Simulation summary

According to r²SCAN, a (111) film of In2Pd (thickness ~7 Å, Zn replacing the outermost In atoms) has a workfunction of 4.16 eV.
At the LDA level, the (110) surface of SnPdMgLi in No. 216 (9.1 Å slab) shows a workfunction of 3.77 eV.